elementary step Al(C2H5)3* + NiCl2* → Al(C2H5)3Cl* + NiCl* on Al-terminated Ni2Al3(10-11); harmonic transition-state theory on optB88-vdW//rev-vdW-DF2 (remark: the same calculation in rev-vdW-DF2 missed its lab check on barriers; a reactant or product has no intact minimum; further bonds break past the saddle); base-10 logarithm of the per-site reverse rate constant in s⁻¹ at 300 °C and unit coverages 5.7
amorphous phase of As2Se3, reaction As-As + H2 → As-H + H-As of one molecule with one As-As bond, at one 2.54 Å bond picked for a low product, with the attacked As bonded to 2 Se and 1 As, and the leaving As to 2 Se and 1 As at angles of 84° and 114° to the bond; rev-vdW-DF2 on r²SCAN+rVV10 geometries (remark: barely checked against measurements; a learned potential made the glass; probably about 0.2 eV too low, to judge by coupled cluster on molecules; a higher saddle may lie on the way); barrier height ΔE‡ relative to the infinitely separated molecule and glass 1.62 eV; ΔE‡ relative to the molecule's lowest minimum beside the bond 1.58 eV
Sc,W-codoped polar orthorhombic ZrO2 (Pca2₁) with 12.5% Sc and 6.25% W on the cation sites, stress-free cell, one SQS of composition Zr26Sc4W2O64, uniform +P to -P reversal, polar ↔ spacer layers; r²SCAN+rVV10 (remark: another path to the same state is lower); volume per cation at the transition state 36.04 Å3; calculated bandgap (at the transition state) 3.29 eV
an extra Nb atom in amorphous Zr41Si11N48, relaxed from the largest voids, mean over sites; r2SCAN (remark: this method missed its lab check; a learned potential made the glass; some hops end in hardly any well; the glass settled further at some sites; single hops understate the barrier to diffusion); lowest barrier for a single hop 1.17 eV
an N vacancy near the interface of SiO2 on Si3N4 (model 2), 4.9 Å into the amorphous Si3N4 from interface 2, at a site bonded to 3 Si, Fermi level at the VBM of amorphous Si3N4, against N2 molecules; HISS (remark: one site in one model; not converged with the cell's size; not checked against measurements); formation energy, charge state 0 4.26 eV; formation energy, charge state -2 11.69 eV; formation energy, charge state -3 15.34 eV
theta-alumina, complex formed by an Al monovacancy and H in an interstitial position (V_Al–H_i), charge -1, spin 1/2, on the Al site with 4 O at a mean 1.77 Å, about Cs symmetry, nucleus: Al with 6 O at 1.85 to 2.04 Å, 1.89 Å from the atom with the most spin, mean of 2 alike; DD-PBE0 on HSE06 geometries (remark: the isotropic part lacks core polarization); ²⁷Al isotropic hyperfine coupling constant -24.8 MHz; b(²⁷Al) = (A∥ − A_iso)/2 1.21 MHz
RuCp2 on bare Rh(111), 1.01 intact molecules per nm²; rev-vdW-DF2 (remark: the same calculation in r2SCAN+rVV10 missed its lab check; partly dissociated, with a bond stretched by over 18%; at best metastable, as a reacted form is lower in r2SCAN+rVV10); ΔE_ads (negative means binding) -2.00 eV
amorphous ternary oxide containing indium and zinc in a mole ratio of 1 to 5, Zn atom (bonded to 4 O; 3.49 Å from the defect) at interstitial H (charge +1; as a hydroxyl; nearest metals Zn at 2.3 Å, Zn at 2.3 Å, Zn at 2.6 Å, Zn at 2.6 Å and Zn at 2.7 Å); LAK on r²SCAN geometries (remark: such values missed their lab check; a learned potential made the glass; the sign means little, as η is near 1); ⁶⁷Zn NMR quadrupolar coupling parameter C_Q -16.0 MHz